Computed values

With PBEsol, we obtain for interstitial Al in wurtzite GaN in P63mc (charge +1) (remark: rough, as an atom is too loosely held to be harmonic) a smallest eigenvalue of the on-site force-constant matrix of Al of 18.1 eV/Å², a middle eigenvalue of the on-site force-constant matrix of Al of 18.1 eV/Å² and a maximum principal value of the onsite force-constant tensor Φii of the aluminum atom of 23.3 eV/Å².